Computed values

Calculations on tetragonal CaMgPd2 (P4/mmm) with DFT (r2SCAN) yield a formation enthalpy of -0.63 eV per atom.
With DFT (r2SCAN), we obtain for tetragonal Sc5Fe2Ag (I4/mcm) a ρλ along the worst axis of 31.3 ×10⁻¹⁶ Ω m² and a spin polarisation of the current of 24 %.